Simulation summary

compound; system; theory; remark; result
reaction Ru(tmm)* → Ru* + tmm* on Ru(10-11); tmm: trimethylenemethane; harmonic transition-state theory on r2SCAN+rVV10//rev-vdW-DF2; "the same calculation in rev-vdW-DF2 missed its lab check on barriers; an earlier saddle may be higher"; "log10(k_1/s⁻¹), forward step, T = 200 °C 9.0; log10(k_1/s⁻¹), forward step, T = 300 °C 9.6; log10(k_1/s⁻¹), forward step, T = 400 °C 10.1; log10(k_rev/s⁻¹) at 300 °C, per site at unit coverages 9.3"
surface decomposition of Al(CH3)2Br* to Al(CH3)2* + Br* on the Al termination of Al3Ta(110); -; harmonic transition-state theory on r2SCAN+rVV10//rev-vdW-DF2; the same calculation in rev-vdW-DF2 missed its lab check on barriers; "log10(k_1/s⁻¹), forward step, T = 200 °C 7.8; log10(k_1/s⁻¹), forward step, T = 300 °C 8.5; log10(k_1/s⁻¹), forward step, T = 400 °C 9.1; log10(k_rev/s⁻¹) at 300 °C, per site at unit coverages 11.6; log10 of the reaction probability per gas-surface collision at 300 °C 0.0"
reaction Co(acac)2* → Co(CH3C(O)CHC(CH2)O)(acac)* + H* on Co/Si-terminated CoSi(100); acac: acetylacetonate; harmonic transition-state theory on optB88-vdW//rev-vdW-DF2; the same calculation in rev-vdW-DF2 missed its lab check on barriers; "log10(k_1/s⁻¹), forward step, T = 200 °C 4.9; log10(k_1/s⁻¹), forward step, T = 300 °C 6.0; log10(k_1/s⁻¹), forward step, T = 400 °C 6.8; log10(k_rev/s⁻¹) at 300 °C, per site at unit coverages 9.9; log10 of the reaction probability per gas-surface collision at 300 °C 0.0"
reaction NH3* + F* → NH2* + HF* on Mo(110) precovered with 7.1 F per nm²; simulation cell of 1.12 nm² in the surface plane; harmonic transition-state theory on RPBE//rev-vdW-DF2; the layer rearranges into a higher form than its reference, and a lower one may exist; "log₁₀(k_1/s⁻¹), forward step, per site with θ = 1 for each adsorbed reactant, T = 200 °C 3.4; log₁₀(k_1/s⁻¹), forward step, per site with θ = 1 for each adsorbed reactant, T = 300 °C 5.1; log₁₀(k_1/s⁻¹), forward step, per site with θ = 1 for each adsorbed reactant, T = 400 °C 6.3"
reaction Co(EtCp)2* → Co(cyclo[C(CHCH3)CHCHCHCH])(EtCp)* + H* on Si-terminated CoSi2(111); -; harmonic transition-state theory on rev-vdW-DF2; "this method missed its lab check on barriers; the barrier may be too low, as DFT didn't follow the whole path"; "log10(k_1/s⁻¹), forward step, T = 200 °C 0.9; log10(k_1/s⁻¹), forward step, T = 300 °C 2.9; log10(k_1/s⁻¹), forward step, T = 400 °C 4.4; log10(k_rev/s⁻¹) at 300 °C, per site at unit coverages 2.7; log10 of the reaction probability per gas-surface collision at 300 °C -1.2"
reaction Ti(NH2)CpCl2* → TiCpCl2* + NH2* on N/Ti-terminated TiN(100); -; harmonic transition-state theory on optB88-vdW//rev-vdW-DF2; the same calculation in rev-vdW-DF2 missed its lab check on barriers; "log10(k_1/s⁻¹), forward step, T = 200 °C 4.9; log10(k_1/s⁻¹), forward step, T = 300 °C 6.3; log10(k_1/s⁻¹), forward step, T = 400 °C 7.3; log10(k_rev/s⁻¹) at 300 °C, per site at unit coverages 8.0"
decomposition of surface-bound CH3C(O)O to surface-bound CH3CO and oxygen adatom on Ir(111); -; harmonic transition-state theory on optB88-vdW//rev-vdW-DF2; the same calculation in rev-vdW-DF2 missed its lab check on barriers; "log10(k_1/s⁻¹), forward step, T = 200 °C -2.3; log10(k_1/s⁻¹), forward step, T = 300 °C 0.2; log10(k_1/s⁻¹), forward step, T = 400 °C 2.0; log10(k_rev/s⁻¹) at 300 °C, per site at unit coverages 3.3"
MoNCl* → MoCl* + N* on the Mo/N-terminated β-Mo2N(001) surface; -; harmonic transition-state theory on rev-vdW-DF2; "this method missed its lab check on barriers; the surface itself rearranges"; "log10(k_1/s⁻¹), forward step, T = 200 °C 3.2; log10(k_1/s⁻¹), forward step, T = 300 °C 4.9; log10(k_1/s⁻¹), forward step, T = 400 °C 6.1; log10(k_rev/s⁻¹) at 300 °C, per site at unit coverages 7.6"
formation of Ni(CO)3* and CO* from Ni(CO)4* on the Ni/Si-terminated (111) facet of NiSi already carrying 5.2 Si adatoms per nm²; simulation cell of 1.16 nm² in the surface plane; harmonic transition-state theory on RPBE//rev-vdW-DF2; "the surface itself rearranges; an adsorbed state may be short-lived; the barrier may be far too high, as the top wasn't joined to the reactant; no saddle, as the path falls straight to the products; the reactant is unbound in this method, so this means little"; "log10(k_1/s⁻¹), forward step, T = 200 °C 13.0; log10(k_1/s⁻¹), forward step, T = 300 °C 13.1; log10(k_1/s⁻¹), forward step, T = 400 °C 13.1"
the reaction acac* → CH3C(O)CHC(CH2)O* + H* on Pt(111); acac: acetylacetonate; harmonic transition-state theory on RPBE//rev-vdW-DF2; -; "log10(k_1/s⁻¹), forward step, T = 200 °C 5.0; log10(k_1/s⁻¹), forward step, T = 300 °C 6.5; log10(k_1/s⁻¹), forward step, T = 400 °C 7.5; log10(k_rev/s⁻¹) at 300 °C, per site at unit coverages 4.3"
dissociation of adsorbed SiCl2F2 into adsorbed SiClF2 and an adsorbed Cl atom on Si-terminated MnP-type RhSi(011) (axes b < a < c); -; harmonic transition-state theory on RPBE//rev-vdW-DF2; the reactant is unbound in this method, so this means little; "log10(k_1/s⁻¹), forward step, T = 200 °C 1.7; log10(k_1/s⁻¹), forward step, T = 300 °C 3.6; log10(k_1/s⁻¹), forward step, T = 400 °C 4.9"
the reaction SiF2I2* → SiFI2* + F* on Si-terminated hexagonal MoSi2(10-11); -; harmonic transition-state theory on r2SCAN+rVV10//rev-vdW-DF2; the same calculation in rev-vdW-DF2 missed its lab check on barriers; "log10(k_1/s⁻¹), forward step, T = 200 °C 3.1; log10(k_1/s⁻¹), forward step, T = 300 °C 4.7; log10(k_1/s⁻¹), forward step, T = 400 °C 5.9; log10 of the reaction probability per gas-surface collision at 300 °C -7.8"
dissociation of adsorbed 1,3-cyclohexadiene into adsorbed cyclo[CH2CHCHCHCHCH] and adsorbed H on Ni(111); chd: 1,3-cyclohexadiene; harmonic transition-state theory on rev-vdW-DF2; this method missed its lab check on barriers; "log10(k_1/s⁻¹), forward step, T = 200 °C 12.5; log10(k_1/s⁻¹), forward step, T = 300 °C 12.5; log10(k_1/s⁻¹), forward step, T = 400 °C 12.6; log10(k_rev/s⁻¹) at 300 °C, per site at unit coverages 6.9; log10 of the reaction probability per gas-surface collision at 300 °C 0.0"
SiH2Cl2* dissociation to SiH2Cl* + Cl* on the Ti5Si3(0001) surface exposing both Si and Ti; -; harmonic transition-state theory on r2SCAN+rVV10//rev-vdW-DF2; "the same calculation in rev-vdW-DF2 missed its lab check on barriers; run without spin, with rev-vdW-DF2's change with spin added; the program warned about an electronic state; the barrier may be too low, as DFT didn't follow the whole path; it probably has a faster way to split"; "log10(k_1/s⁻¹), forward step, T = 200 °C 12.0; log10(k_1/s⁻¹), forward step, T = 300 °C 12.1; log10(k_1/s⁻¹), forward step, T = 400 °C 12.2; log10(k_rev/s⁻¹) at 300 °C, per site at unit coverages -3.1; log10 of the reaction probability per gas-surface collision at 300 °C 0.0"
surface reaction BC(ads) → B(ads) + C(ads) on RuAl(100) with Al termination; -; harmonic transition-state theory on r2SCAN+rVV10//rev-vdW-DF2; the same calculation in rev-vdW-DF2 missed its lab check on barriers; "log10(k_1/s⁻¹), forward step, T = 200 °C -11.0; log10(k_1/s⁻¹), forward step, T = 300 °C -6.8; log10(k_1/s⁻¹), forward step, T = 400 °C -3.9; log10(k_rev/s⁻¹) at 300 °C, per site at unit coverages 8.6"
dissociation of adsorbed H2 into 2 adsorbed H atoms on Al/Co-terminated CoAl(110); -; harmonic transition-state theory on r2SCAN+rVV10//rev-vdW-DF2; "the same calculation in rev-vdW-DF2 missed its lab check on barriers; it probably has a faster way to split; the saddle is mainly another motion than the bond's breaking; the slab's lower magnetic state isn't used"; "log10(k_1/s⁻¹), forward step, T = 200 °C 11.1; log10(k_1/s⁻¹), forward step, T = 300 °C 11.1; log10(k_1/s⁻¹), forward step, T = 400 °C 11.1; log10(k_rev/s⁻¹) at 300 °C, per site at unit coverages -0.8; log10 of the reaction probability per gas-surface collision at 300 °C -0.6"
CH3Cl* dissociation into CH3* and Cl* on the Si-terminated C49-TiSi2(021) surface (a < c < b); -; harmonic transition-state theory on r2SCAN+rVV10//rev-vdW-DF2; the same calculation in rev-vdW-DF2 missed its lab check on barriers; "log10(k_1/s⁻¹), forward step, T = 200 °C 9.6; log10(k_1/s⁻¹), forward step, T = 300 °C 10.1; log10(k_1/s⁻¹), forward step, T = 400 °C 10.5; log10(k_rev/s⁻¹) at 300 °C, per site at unit coverages -10.7; log10 of the reaction probability per gas-surface collision at 300 °C -1.9"
cyclo[C(CHCH)CCHCHCH]* + O* → cyclo[C(CCH)CCHCHCH]* + OH* on Rh(211); -; harmonic transition-state theory on rev-vdW-DF2; this method missed its lab check on barriers; "log₁₀(k_1/s⁻¹), forward step, per site with θ = 1 for each adsorbed reactant, T = 200 °C 0.6; log₁₀(k_1/s⁻¹), forward step, per site with θ = 1 for each adsorbed reactant, T = 300 °C 2.9; log₁₀(k_1/s⁻¹), forward step, per site with θ = 1 for each adsorbed reactant, T = 400 °C 4.5; log10(k_rev/s⁻¹) at 300 °C, per site at unit coverages -0.2"
H2O* dissociation to OH* + H* on the IrAl(110) surface exposing both Al and Ir; -; harmonic transition-state theory on optB88-vdW//rev-vdW-DF2; the same calculation in rev-vdW-DF2 missed its lab check on barriers; "log10(k_1/s⁻¹), forward step, T = 200 °C 8.8; log10(k_1/s⁻¹), forward step, T = 300 °C 9.4; log10(k_1/s⁻¹), forward step, T = 400 °C 9.8; log10(k_rev/s⁻¹) at 300 °C, per site at unit coverages 3.4; log10 of the reaction probability per gas-surface collision at 300 °C -0.9"
reaction C2H4* → 2 CH2* on N-terminated ε-TaN(10-11); -; harmonic transition-state theory on RPBE//rev-vdW-DF2; -; "log10(k_1/s⁻¹), forward step, T = 200 °C -3.9; log10(k_1/s⁻¹), forward step, T = 300 °C -0.9; log10(k_1/s⁻¹), forward step, T = 400 °C 1.2; log10(k_rev/s⁻¹) at 300 °C, per site at unit coverages -4.1; log10 of the reaction probability per gas-surface collision at 300 °C -6.5"
Ni(TMEDA)Cl2* conversion to Ni(TMEDA)Cl* by reaction with Al(CH3)2Cl* (by-product Al(CH3)2Cl2*) on the Al/Ni-terminated NiAl(110) slab; tmeda: tetramethylethylenediamine; harmonic transition-state theory on rev-vdW-DF2; "this method missed its lab check on barriers; the path may rise further; only an estimate, as no saddle converged; further bonds break past the saddle"; "log₁₀(k_1/s⁻¹), forward step, per site with θ = 1 for each adsorbed reactant, T = 200 °C 5.9; log₁₀(k_1/s⁻¹), forward step, per site with θ = 1 for each adsorbed reactant, T = 300 °C 6.8; log₁₀(k_1/s⁻¹), forward step, per site with θ = 1 for each adsorbed reactant, T = 400 °C 7.4; log10(k_rev/s⁻¹) at 300 °C, per site at unit coverages -0.9"
formation of 2 OH* from H2O* and O* on the Co(0001) facet; -; harmonic transition-state theory on optB88-vdW//rev-vdW-DF2; "the same calculation in rev-vdW-DF2 missed its lab check on barriers; a lower minimum lies just before the saddle"; "log₁₀(k_1/s⁻¹), forward step, per site with θ = 1 for each adsorbed reactant, T = 200 °C 10.0; log₁₀(k_1/s⁻¹), forward step, per site with θ = 1 for each adsorbed reactant, T = 300 °C 10.4; log₁₀(k_1/s⁻¹), forward step, per site with θ = 1 for each adsorbed reactant, T = 400 °C 10.6"
dissociation of Al(N(CH3)2)I2* into AlI2* and N(CH3)2* on Al-terminated γ-TiAl(110); -; harmonic transition-state theory on rev-vdW-DF2; this method missed its lab check on barriers; "log10(k_1/s⁻¹), forward step, T = 200 °C 5.4; log10(k_1/s⁻¹), forward step, T = 300 °C 6.8; log10(k_1/s⁻¹), forward step, T = 400 °C 7.8; log10(k_rev/s⁻¹) at 300 °C, per site at unit coverages 8.4; log10 of the reaction probability per gas-surface collision at 300 °C 0.0"
decomposition of surface-bound CH2C(CH2)NH to surface-bound CH2C(CH2)N and hydrogen adatom on Cu(111); -; harmonic transition-state theory on RPBE//rev-vdW-DF2; -; "log10(k_1/s⁻¹), forward step, T = 200 °C -3.0; log10(k_1/s⁻¹), forward step, T = 300 °C -0.1; log10(k_1/s⁻¹), forward step, T = 400 °C 1.9; log10(k_rev/s⁻¹) at 300 °C, per site at unit coverages 5.3"
dissociation step c-CH(O)CHCHCHCH(ad) → c-C5H5(ad) + O(ad) on tungsten (110); -; harmonic transition-state theory on optB88-vdW//rev-vdW-DF2; the same calculation in rev-vdW-DF2 missed its lab check on barriers; "log10(k_1/s⁻¹), forward step, T = 200 °C 11.4; log10(k_1/s⁻¹), forward step, T = 300 °C 11.8; log10(k_1/s⁻¹), forward step, T = 400 °C 12.0; log10(k_rev/s⁻¹) at 300 °C, per site at unit coverages -2.3"
surface decomposition of SiClI* to SiCl* + I* on the Si termination of TaSi2(10-12); -; harmonic transition-state theory on optB88-vdW//rev-vdW-DF2; the same calculation in rev-vdW-DF2 missed its lab check on barriers; "log10(k_1/s⁻¹), forward step, T = 200 °C 12.2; log10(k_1/s⁻¹), forward step, T = 300 °C 12.3; log10(k_1/s⁻¹), forward step, T = 400 °C 12.4"
the reaction cyclo[CH2CH2CHCHCH]* → CpH* + H* on Ni-terminated δ-Ni2Si(100) (axes b < a < c); -; harmonic transition-state theory on rev-vdW-DF2; this method missed its lab check on barriers; "log10(k_1/s⁻¹), forward step, T = 200 °C 12.0; log10(k_1/s⁻¹), forward step, T = 300 °C 12.1; log10(k_1/s⁻¹), forward step, T = 400 °C 12.2; log10(k_rev/s⁻¹) at 300 °C, per site at unit coverages 8.6"
the reaction Ru(tmm)(CO)3* → Ru(CO)3* + tmm* on Ru/Si-terminated CsCl-type RuSi(110); tmm: trimethylenemethane; harmonic transition-state theory on optB88-vdW//rev-vdW-DF2; "the same calculation in rev-vdW-DF2 missed its lab check on barriers; the saddle is mainly another motion than the bond's breaking"; "log10(k_1/s⁻¹), forward step, T = 200 °C -2.8; log10(k_1/s⁻¹), forward step, T = 300 °C -0.3; log10(k_1/s⁻¹), forward step, T = 400 °C 1.5; log10(k_rev/s⁻¹) at 300 °C, per site at unit coverages -16.1; log10 of the reaction probability per gas-surface collision at 300 °C -12.3"
SiF2CH3(ads) → SiFCH3(ads) + F(ads) on Si-terminated IrSi(011) (axes b < a < c); -; harmonic transition-state theory on rev-vdW-DF2; this method missed its lab check on barriers; "log10(k_1/s⁻¹), forward step, T = 200 °C 11.8; log10(k_1/s⁻¹), forward step, T = 300 °C 11.9; log10(k_1/s⁻¹), forward step, T = 400 °C 12.0; log10(k_rev/s⁻¹) at 300 °C, per site at unit coverages 6.9"
reaction SiI4* → SiI3* + I* on Si-terminated ZrSi2(021) (axes c < a < b); -; harmonic transition-state theory on optB88-vdW//rev-vdW-DF2; "the same calculation in rev-vdW-DF2 missed its lab check on barriers; the barrier may be far too high, as the path may not begin at the reactant's lowest pose; it probably has a faster way to split; no saddle, as the path falls straight to the products"; "log10(k_1/s⁻¹), forward step, T = 200 °C 7.1; log10(k_1/s⁻¹), forward step, T = 300 °C 8.1; log10(k_1/s⁻¹), forward step, T = 400 °C 8.8; log10(k_rev/s⁻¹) at 300 °C, per site at unit coverages -2.1; log10 of the reaction probability per gas-surface collision at 300 °C 0.0"
reaction Al(iPr-amd)(CH3)2* → Al(iPr-amd)(CH3)* + CH3* on Al-terminated θ-CuAl2(001); iPr-amd: N,N'-diisopropylacetamidinate; harmonic transition-state theory on optB88-vdW//rev-vdW-DF2; "the same calculation in rev-vdW-DF2 missed its lab check on barriers; the barrier may be too low, as DFT didn't follow the whole path"; "log10(k_1/s⁻¹), forward step, T = 200 °C 8.9; log10(k_1/s⁻¹), forward step, T = 300 °C 9.8; log10(k_1/s⁻¹), forward step, T = 400 °C 10.4; log10(k_rev/s⁻¹) at 300 °C, per site at unit coverages 6.4; log10 of the reaction probability per gas-surface collision at 300 °C -2.3"
surface decomposition of NbCl2* to NbCl* + Cl* on the Si termination of NbSi2(10-12); -; harmonic transition-state theory on RPBE//rev-vdW-DF2; "the surface itself rearranges; the saddle has no imaginary mode on a rigid slab"; "log10(k_1/s⁻¹), forward step, T = 200 °C 13.0; log10(k_1/s⁻¹), forward step, T = 300 °C 13.1; log10(k_1/s⁻¹), forward step, T = 400 °C 13.1"